Computed values

Q: What does GGA-PBEsol give for AgCuIn4 (space group I422) (-3% biaxial strain in the (110) plane) (remark: doubtful)?
A: The strain energy Es is 12.89 meV per atom.

Task: estimate the GGA-PBEsol result for BaPbTi2O6 (space group Pmm2).
Answer: largest Pb–ligand distance in the first coordination shell 2.805 Å

Q: What does r²SCAN give for In4ScAlN6 (space group P3m1) (at 15 GPa)?
A: The calculated band-gap energy is 1.30 eV.

Task: estimate the GGA-PBE result for TiTaNbN3 (space group Imm2) (+0.5% uniaxial strain along [010]).
Answer: cell volume per atom 10.4 Å³/atom